Relaxed structures from a DFT study of interstitial B at the 1/2⟨110⟩ 60° dislocation in Pt (Fm-3m)

They can include metastable forms and reference structures, such as a clean host or a free molecule. Learned potentials proposed many of the starting structures, and made any amorphous part.

The defect in the dipole's cell (BPt630), relaxed in PBEsol with the first 423 atoms held:
631
Lattice="42.2779 0 -0.6929 1.1936 27.1104 0.6847 0 0 8.3149" pbc="T T T"
Pt 19.886 1.14 -0.294
Pt 40.86 10.074 -0.264
Pt 42.398 12.442 -0.335
Pt 14.929 1.365 -0.198
Pt 28.166 5.28 -0.194
Pt 23.306 5.441 -0.23
Pt 25.012 7.633 -0.173
Pt 39.349 7.726 -0.17
Pt 36.134 9.88 -0.16
Pt 41.211 3.319 -0.053
Pt 33.006 5.25 -0.098
Pt 37.839 5.403 -0.083
Pt 29.799 7.508 -0.136
Pt 34.577 7.553 -0.115
Pt 26.667 9.852 -0.117
Pt 39.685 1.034 0.012
Pt 36.293 3.096 -0.031
Pt 23.578 12.271 -0.046
Pt 20.491 14.74 0.061
Pt 6.497 8.136 0.16
Pt 19.104 19.406 0.208
Pt 20.867 21.591 0.25
Pt 3.283 10.302 0.276
Pt 1.832 7.935 0.397
Pt 19.376 26.111 0.375
Pt 3.902 3.552 0.641
Pt 0.425 5.613 0.55
Pt 2.385 1.282 0.67
Pt 5.384 5.79 0.67
Pt 7.409 1.505 0.841
Pt 42.799 23.824 0.782
Pt 22.359 1.022 1.047
Pt 17.409 1.259 1.143
Pt 24.053 3.176 1.091
Pt 40.049 12.33 1.115
Pt 12.444 1.446 1.191
Pt 19.124 3.394 1.151
Pt 9.064 3.68 1.159
Pt 30.59 5.237 1.244
Pt 25.738 5.352 1.16
Pt 20.866 5.542 1.173
Pt 15.929 5.752 1.247
Pt 27.405 7.556 1.227
Pt 22.625 7.728 1.214
Pt 41.734 7.829 1.162
Pt 38.498 9.97 1.181
Pt 14.135 3.605 1.255
Pt 35.419 5.313 1.308
Pt 40.266 5.507 1.277
Pt 10.762 5.854 1.346
Pt 32.19 7.507 1.269
Pt 36.963 7.631 1.253
Pt 17.899 7.949 1.26
Pt 13.284 8.148 1.343
Pt 29.034 9.793 1.27
Pt 24.306 9.941 1.27
Pt 19.616 10.17 1.302
Pt 42.171 1.156 1.377
Pt 38.747 3.204 1.353
Pt 8.763 8.133 1.436
Pt 14.958 10.408 1.369
Pt 21.236 12.392 1.36
Pt 16.558 12.638 1.411
Pt 2.049 26.11 1.411
Pt 7.009 26.345 1.436
Pt 10.299 10.499 1.458
Pt 11.866 12.784 1.473
Pt 18.149 14.861 1.467
Pt 13.451 15.044 1.499
Pt 8.742 15.061 1.545
Pt 19.773 17.083 1.526
Pt 15.062 17.283 1.539
Pt 10.327 17.362 1.539
Pt 7.154 19.589 1.536
Pt 3.893 21.74 1.505
Pt 8.726 21.892 1.52
Pt 5.439 24.047 1.453
Pt 5.625 10.413 1.583
Pt 7.17 12.741 1.56
Pt 4.032 14.919 1.631
Pt 5.595 17.263 1.58
Pt 2.381 19.417 1.591
Pt 16.719 19.502 1.596
Pt 11.931 19.631 1.558
Pt 13.566 21.857 1.617
Pt 10.327 24.161 1.561
Pt 4.186 8.041 1.68
Pt 0.937 10.184 1.742
Pt 2.468 12.557 1.679
Pt 0.869 17.07 1.684
Pt 18.426 21.693 1.653
Pt 20.14 23.853 1.695
Pt 15.229 24.049 1.711
Pt 21.849 25.993 1.715
Pt 11.971 26.372 1.709
Pt 16.908 26.219 1.792
Pt 2.878 5.714 1.933
Pt 1.406 3.435 2.005
Pt 4.893 1.414 2.082
Pt 41.839 25.987 2.124
Pt 6.46 3.672 2.175
Pt 42.398 12.442 2.437
Pt 19.886 1.14 2.478
Pt 9.943 1.492 2.474
Pt 21.594 3.28 2.498
Pt 23.306 5.441 2.541
Pt 40.859 10.074 2.507
Pt 14.929 1.365 2.573
Pt 16.637 3.508 2.587
Pt 28.166 5.28 2.577
Pt 18.411 5.65 2.59
Pt 8.079 5.824 2.644
Pt 29.799 7.508 2.636
Pt 25.012 7.633 2.599
Pt 39.349 7.726 2.602
Pt 20.252 7.835 2.617
Pt 36.134 9.88 2.612
Pt 36.293 3.096 2.741
Pt 41.211 3.319 2.719
Pt 11.615 3.668 2.662
Pt 33.006 5.25 2.674
Pt 37.839 5.403 2.688
Pt 13.394 5.828 2.683
Pt 34.577 7.553 2.657
Pt 15.576 8.061 2.684
Pt 26.667 9.852 2.654
Pt 21.955 10.049 2.667
Pt 17.285 10.295 2.717
Pt 23.578 12.271 2.726
Pt 39.685 1.034 2.783
Pt 11.017 8.177 2.773
Pt 12.629 10.482 2.798
Pt 18.898 12.518 2.77
Pt 14.214 12.732 2.826
Pt 20.491 14.74 2.833
Pt 2.986 23.939 2.84
Pt 4.534 26.236 2.789
Pt 6.497 8.136 2.932
Pt 7.97 10.47 2.898
Pt 9.519 12.784 2.899
Pt 15.803 14.967 2.87
Pt 11.096 15.078 2.904
Pt 17.423 17.193 2.923
Pt 7.96 17.331 2.938
Pt 12.695 17.344 2.923
Pt 4.767 19.512 2.939
Pt 9.541 19.634 2.925
Pt 1.466 21.637 2.916
Pt 6.312 21.83 2.886
Pt 11.142 21.902 2.95
Pt 7.883 24.131 2.87
Pt 9.486 26.403 2.935
Pt 3.283 10.302 3.048
Pt 4.817 12.664 3.001
Pt 6.387 15.004 2.968
Pt 3.231 17.173 3.01
Pt 19.104 19.406 2.98
Pt 14.325 19.58 2.967
Pt 20.867 21.591 3.021
Pt 15.994 21.783 3.035
Pt 12.779 24.121 3.044
Pt 1.679 14.814 3.077
Pt 17.681 23.958 3.103
Pt 19.376 26.111 3.147
Pt 1.832 7.935 3.169
Pt 14.443 26.308 3.173
Pt 0.425 5.613 3.322
Pt 2.385 1.282 3.441
Pt 3.902 3.552 3.412
Pt 5.385 5.79 3.442
Pt 7.409 1.505 3.613
Pt 42.799 23.824 3.553
Pt 22.359 1.022 3.818
Pt 17.409 1.259 3.915
Pt 24.053 3.176 3.863
Pt 19.124 3.394 3.923
Pt 9.064 3.68 3.931
Pt 25.738 5.352 3.931
Pt 20.866 5.543 3.944
Pt 41.734 7.829 3.933
Pt 40.049 12.33 3.886
Pt 12.444 1.446 3.963
Pt 14.135 3.605 4.027
Pt 30.59 5.237 4.016
Pt 40.266 5.507 4.048
Pt 15.929 5.752 4.018
Pt 32.19 7.507 4.04
Pt 27.405 7.556 3.998
Pt 36.963 7.631 4.025
Pt 22.625 7.728 3.986
Pt 17.9 7.949 4.032
Pt 29.034 9.793 4.042
Pt 24.306 9.941 4.042
Pt 38.498 9.97 3.953
Pt 42.171 1.156 4.149
Pt 38.747 3.204 4.125
Pt 35.419 5.313 4.079
Pt 10.763 5.854 4.118
Pt 13.284 8.148 4.114
Pt 19.616 10.17 4.074
Pt 14.958 10.408 4.14
Pt 21.236 12.392 4.132
Pt 8.763 8.133 4.208
Pt 10.299 10.499 4.23
Pt 16.558 12.638 4.183
Pt 11.866 12.784 4.245
Pt 18.149 14.861 4.239
Pt 5.439 24.047 4.225
Pt 2.049 26.11 4.182
Pt 7.009 26.345 4.208
Pt 7.17 12.741 4.331
Pt 13.451 15.044 4.271
Pt 8.742 15.061 4.316
Pt 19.773 17.083 4.298
Pt 15.062 17.283 4.311
Pt 10.327 17.362 4.311
Pt 7.153 19.589 4.308
Pt 11.931 19.631 4.33
Pt 3.893 21.74 4.277
Pt 8.726 21.892 4.292
Pt 10.327 24.161 4.332
Pt 5.625 10.413 4.355
Pt 2.468 12.557 4.45
Pt 4.032 14.919 4.403
Pt 5.595 17.263 4.352
Pt 2.381 19.417 4.362
Pt 16.719 19.502 4.367
Pt 18.426 21.693 4.425
Pt 13.566 21.857 4.389
Pt 4.186 8.041 4.452
Pt 0.937 10.184 4.514
Pt 0.869 17.07 4.456
Pt 20.14 23.853 4.467
Pt 15.229 24.049 4.482
Pt 21.849 25.992 4.487
Pt 11.971 26.372 4.48
Pt 16.908 26.219 4.564
Pt 2.878 5.714 4.705
Pt 1.406 3.435 4.777
Pt 4.894 1.414 4.854
Pt 6.46 3.672 4.947
Pt 41.839 25.987 4.895
Pt 19.886 1.14 5.25
Pt 9.943 1.492 5.246
Pt 42.398 12.442 5.208
Pt 14.929 1.365 5.345
Pt 21.594 3.28 5.27
Pt 28.166 5.28 5.349
Pt 23.306 5.441 5.313
Pt 40.859 10.074 5.279
Pt 16.638 3.508 5.359
Pt 11.615 3.668 5.433
Pt 33.006 5.25 5.445
Pt 18.412 5.65 5.362
Pt 8.079 5.824 5.416
Pt 29.799 7.508 5.408
Pt 25.012 7.633 5.37
Pt 34.577 7.553 5.428
Pt 39.349 7.726 5.373
Pt 20.252 7.835 5.389
Pt 26.667 9.852 5.426
Pt 36.134 9.88 5.384
Pt 21.955 10.049 5.439
Pt 36.293 3.096 5.513
Pt 41.211 3.319 5.491
Pt 37.839 5.403 5.46
Pt 13.394 5.828 5.455
Pt 15.576 8.061 5.456
Pt 11.017 8.177 5.545
Pt 17.285 10.295 5.489
Pt 23.578 12.271 5.498
Pt 18.898 12.518 5.542
Pt 39.685 1.034 5.555
Pt 12.629 10.482 5.569
Pt 14.214 12.732 5.597
Pt 20.491 14.74 5.604
Pt 15.803 14.967 5.641
Pt 2.986 23.939 5.612
Pt 7.883 24.131 5.642
Pt 4.534 26.236 5.56
Pt 6.497 8.136 5.703
Pt 7.97 10.47 5.67
Pt 9.519 12.784 5.67
Pt 6.387 15.004 5.739
Pt 11.096 15.078 5.675
Pt 17.423 17.193 5.695
Pt 7.96 17.331 5.71
Pt 12.695 17.344 5.695
Pt 4.767 19.512 5.711
Pt 9.541 19.634 5.697
Pt 14.325 19.58 5.739
Pt 1.465 21.637 5.688
Pt 6.312 21.83 5.658
Pt 11.142 21.902 5.722
Pt 9.486 26.403 5.706
Pt 3.283 10.302 5.819
Pt 4.817 12.664 5.772
Pt 1.679 14.814 5.848
Pt 3.231 17.173 5.782
Pt 19.104 19.406 5.751
Pt 20.867 21.591 5.793
Pt 15.994 21.783 5.807
Pt 12.779 24.121 5.815
Pt 1.832 7.935 5.94
Pt 17.68 23.958 5.875
Pt 19.376 26.111 5.919
Pt 14.443 26.308 5.944
Pt 0.425 5.613 6.093
Pt 2.385 1.282 6.213
Pt 3.902 3.552 6.184
Pt 5.385 5.79 6.213
Pt 42.799 23.824 6.325
Pt 7.409 1.505 6.384
Pt 22.359 1.022 6.59
Pt 24.053 3.176 6.634
Pt 17.409 1.259 6.687
Pt 12.444 1.446 6.735
Pt 19.124 3.394 6.695
Pt 9.064 3.68 6.702
Pt 25.738 5.352 6.703
Pt 20.866 5.543 6.716
Pt 41.734 7.829 6.705
Pt 38.498 9.97 6.725
Pt 40.049 12.33 6.658
Pt 14.135 3.605 6.798
Pt 30.59 5.237 6.788
Pt 40.266 5.507 6.82
Pt 15.929 5.752 6.79
Pt 32.19 7.507 6.812
Pt 27.405 7.556 6.77
Pt 36.963 7.631 6.797
Pt 22.625 7.728 6.758
Pt 17.9 7.949 6.803
Pt 29.034 9.793 6.814
Pt 24.306 9.941 6.814
Pt 19.616 10.17 6.846
Pt 42.171 1.156 6.921
Pt 38.747 3.204 6.897
Pt 35.419 5.313 6.851
Pt 10.762 5.854 6.889
Pt 13.284 8.148 6.886
Pt 14.958 10.408 6.912
Pt 21.236 12.392 6.904
Pt 8.763 8.133 6.98
Pt 10.299 10.499 7.002
Pt 16.558 12.638 6.954
Pt 11.866 12.784 7.017
Pt 18.149 14.861 7.011
Pt 13.451 15.044 7.042
Pt 3.893 21.74 7.048
Pt 5.439 24.047 6.996
Pt 2.049 26.11 6.954
Pt 7.009 26.345 6.979
Pt 5.625 10.413 7.126
Pt 7.17 12.741 7.103
Pt 8.742 15.061 7.088
Pt 19.773 17.083 7.07
Pt 5.595 17.263 7.123
Pt 15.062 17.283 7.083
Pt 10.327 17.362 7.083
Pt 2.381 19.417 7.134
Pt 16.719 19.502 7.139
Pt 7.153 19.589 7.08
Pt 11.931 19.631 7.101
Pt 8.726 21.892 7.063
Pt 10.327 24.161 7.104
Pt 4.186 8.041 7.224
Pt 2.468 12.557 7.222
Pt 4.032 14.919 7.174
Pt 0.869 17.07 7.227
Pt 18.426 21.693 7.196
Pt 13.566 21.857 7.16
Pt 20.14 23.853 7.239
Pt 0.937 10.184 7.286
Pt 15.229 24.049 7.254
Pt 21.849 25.992 7.259
Pt 16.908 26.219 7.336
Pt 11.971 26.372 7.252
Pt 1.406 3.435 7.549
Pt 2.878 5.714 7.477
Pt 4.893 1.414 7.625
Pt 6.46 3.672 7.718
Pt 41.839 25.987 7.667
Pt 9.943 1.492 8.018
Pt 21.594 3.28 8.042
Pt 16.637 3.508 8.131
Pt 18.411 5.65 8.134
Pt 11.615 3.668 8.205
Pt 8.079 5.824 8.187
Pt 13.393 5.828 8.227
Pt 20.252 7.835 8.16
Pt 15.576 8.061 8.227
Pt 21.955 10.049 8.211
Pt 11.017 8.177 8.317
Pt 17.285 10.295 8.261
Pt 12.629 10.482 8.341
Pt 18.898 12.518 8.314
Pt 4.533 26.236 8.332
Pt 7.97 10.47 8.442
Pt 14.214 12.732 8.369
Pt 9.519 12.784 8.442
Pt 15.803 14.967 8.413
Pt 11.096 15.078 8.447
Pt 6.312 21.83 8.429
Pt 2.986 23.939 8.384
Pt 7.883 24.131 8.414
Pt 4.817 12.664 8.544
Pt 6.387 15.004 8.511
Pt 17.423 17.193 8.467
Pt 7.96 17.331 8.482
Pt 12.695 17.344 8.467
Pt 4.767 19.512 8.483
Pt 9.541 19.634 8.468
Pt 14.325 19.58 8.511
Pt 1.465 21.637 8.46
Pt 11.142 21.902 8.493
Pt 9.485 26.403 8.478
Pt 1.679 14.814 8.62
Pt 3.231 17.173 8.554
Pt 15.994 21.783 8.578
Pt 17.68 23.958 8.647
Pt 12.779 24.121 8.587
Pt 14.443 26.308 8.716
Pt 24.825 0.92 -0.368
Pt 26.508 3.088 -0.272
Pt 39.262 14.59 -0.265
Pt 29.78 0.743 -0.194
Pt 37.7 12.224 -0.215
Pt 34.565 14.375 -0.152
Pt 31.405 2.978 -0.107
Pt 31.401 9.773 -0.118
Pt 28.273 12.089 -0.08
Pt 32.986 12.063 -0.128
Pt 29.854 14.341 -0.061
Pt 31.421 16.603 -0.059
Pt 34.725 0.812 0
Pt 25.166 14.494 0.005
Pt 26.761 16.724 0.042
Pt 22.109 16.959 0.115
Pt 28.419 18.988 0.057
Pt 23.815 19.18 0.151
Pt 25.78 21.385 0.158
Pt 22.61 23.741 0.265
Pt 29.292 25.705 0.266
Pt 32.719 23.416 0.516
Pt 34.344 25.65 0.665
Pt 39.363 25.876 0.745
Pt 36.424 21.352 0.818
Pt 37.864 23.615 0.787
Pt 41.311 21.529 0.867
Pt 39.895 19.208 1.012
Pt 27.296 0.83 1.053
Pt 41.608 14.703 1.059
Pt 38.441 16.847 1.131
Pt 28.962 3.007 1.193
Pt 35.345 12.129 1.221
Pt 36.915 14.477 1.181
Pt 35.235 18.983 1.204
Pt 32.252 0.739 1.321
Pt 33.845 3.017 1.333
Pt 33.769 9.803 1.254
Pt 30.628 12.052 1.286
Pt 25.921 12.162 1.322
Pt 32.208 14.329 1.283
Pt 33.765 16.62 1.268
B 32.236 20.469 1.323
Pt 37.213 0.925 1.402
Pt 27.505 14.393 1.361
Pt 22.828 14.612 1.42
Pt 29.087 16.638 1.382
Pt 30.661 18.921 1.397
Pt 24.437 16.835 1.467
Pt 26.133 19.071 1.495
Pt 28.271 21.311 1.495
Pt 21.469 19.296 1.572
Pt 23.312 21.483 1.595
Pt 30.107 23.501 1.565
Pt 25.094 23.631 1.591
Pt 26.805 25.778 1.616
Pt 31.828 25.608 1.876
Pt 33.956 21.314 2.043
Pt 35.369 23.541 2.096
Pt 36.881 25.775 2.123
Pt 40.335 23.711 2.183
Pt 42.273 19.313 2.333
Pt 38.868 21.431 2.269
Pt 24.825 0.921 2.402
Pt 40.79 16.96 2.441
Pt 26.508 3.088 2.499
Pt 39.261 14.591 2.507
Pt 37.538 19.104 2.49
Pt 29.779 0.743 2.576
Pt 32.986 12.064 2.644
Pt 37.7 12.224 2.556
Pt 34.565 14.376 2.623
Pt 36.102 16.725 2.592
Pt 31.405 2.978 2.664
Pt 31.4 9.773 2.654
Pt 28.273 12.089 2.692
Pt 29.855 14.343 2.711
Pt 31.422 16.606 2.722
Pt 32.95 18.917 2.727
Pt 34.724 0.813 2.772
Pt 25.166 14.494 2.778
Pt 26.762 16.724 2.812
Pt 28.419 18.991 2.84
Pt 22.108 16.959 2.886
Pt 23.815 19.18 2.923
Pt 30.883 21.305 2.867
Pt 25.78 21.384 2.933
Pt 27.591 23.541 2.928
Pt 22.609 23.741 3.036
Pt 29.293 25.699 3.043
Pt 24.325 25.878 3.041
Pt 32.727 23.405 3.282
Pt 34.341 25.65 3.437
Pt 39.361 25.873 3.52
Pt 36.394 21.351 3.61
Pt 41.309 21.529 3.639
Pt 37.855 23.608 3.564
Pt 27.292 0.835 3.821
Pt 41.608 14.703 3.83
Pt 39.895 19.208 3.784
Pt 38.441 16.848 3.902
Pt 28.961 3.007 3.965
Pt 33.768 9.803 4.026
Pt 35.346 12.124 3.99
Pt 36.916 14.477 3.952
Pt 33.766 16.621 4.045
Pt 35.213 19.001 3.996
Pt 32.249 0.739 4.093
Pt 33.845 3.017 4.105
Pt 30.628 12.055 4.058
Pt 25.923 12.166 4.094
Pt 32.209 14.331 4.056
Pt 27.51 14.402 4.132
Pt 37.206 0.918 4.175
Pt 22.828 14.612 4.192
Pt 29.09 16.652 4.153
Pt 24.436 16.835 4.239
Pt 30.678 18.956 4.188
Pt 26.131 19.073 4.266
Pt 21.469 19.296 4.344
Pt 28.309 21.318 4.273
Pt 30.117 23.486 4.345
Pt 23.31 21.484 4.365
Pt 25.091 23.631 4.363
Pt 26.8 25.779 4.387
Pt 31.817 25.613 4.644
Pt 33.806 21.31 4.784
Pt 35.325 23.51 4.873
Pt 36.858 25.757 4.894
Pt 38.866 21.43 5.043
Pt 40.331 23.71 4.955
Pt 42.273 19.313 5.104
Pt 24.825 0.921 5.175
Pt 40.79 16.96 5.213
Pt 29.776 0.745 5.349
Pt 26.507 3.089 5.271
Pt 37.7 12.224 5.328
Pt 39.262 14.59 5.278
Pt 37.532 19.107 5.258
Pt 31.405 2.978 5.436
Pt 31.4 9.774 5.425
Pt 32.986 12.063 5.416
Pt 34.569 14.362 5.392
Pt 36.102 16.725 5.362
Pt 34.722 0.812 5.543
Pt 28.274 12.091 5.464
Pt 29.856 14.347 5.483
Pt 25.167 14.495 5.549
Pt 31.422 16.612 5.489
Pt 32.933 18.929 5.478
Pt 26.761 16.727 5.584
Pt 28.413 18.993 5.606
Pt 31.026 21.297 5.605
Pt 22.109 16.96 5.658
Pt 23.815 19.181 5.694
Pt 25.776 21.385 5.701
Pt 27.589 23.541 5.697
Pt 22.609 23.74 5.809
Pt 29.281 25.711 5.808
Pt 24.323 25.878 5.814
Pt 32.727 23.424 6.057
Pt 34.338 25.65 6.209
Pt 37.846 23.606 6.333
Pt 39.355 25.871 6.29
Pt 36.378 21.351 6.371
Pt 41.312 21.528 6.411
Pt 27.292 0.835 6.596
Pt 41.608 14.702 6.602
Pt 39.895 19.207 6.553
Pt 28.961 3.008 6.737
Pt 36.916 14.476 6.724
Pt 38.442 16.846 6.672
Pt 33.768 9.803 6.797
Pt 30.628 12.054 6.829
Pt 35.346 12.125 6.766
Pt 32.21 14.33 6.826
Pt 33.767 16.621 6.806
Pt 35.209 19.001 6.758
Pt 32.251 0.74 6.865
Pt 37.206 0.919 6.945
Pt 33.846 3.017 6.877
Pt 25.923 12.166 6.866
Pt 27.509 14.402 6.903
Pt 29.089 16.651 6.925
Pt 30.681 18.951 6.916
Pt 22.828 14.612 6.963
Pt 24.437 16.835 7.01
Pt 26.132 19.074 7.038
Pt 28.303 21.316 7.028
Pt 21.47 19.297 7.116
Pt 23.314 21.484 7.139
Pt 30.117 23.506 7.088
Pt 25.093 23.632 7.135
Pt 26.801 25.779 7.16
Pt 31.821 25.617 7.416
Pt 33.809 21.315 7.527
Pt 35.326 23.508 7.647
Pt 40.333 23.711 7.724
Pt 36.859 25.758 7.664
Pt 38.87 21.431 7.806
Pt 42.273 19.313 7.876
Pt 40.79 16.96 7.985
Pt 37.539 19.1 8.023
Pt 36.103 16.724 8.131
Pt 32.941 18.917 8.232
Pt 30.85 21.312 8.347
Pt 27.596 23.541 8.466
Pt 24.325 25.878 8.585
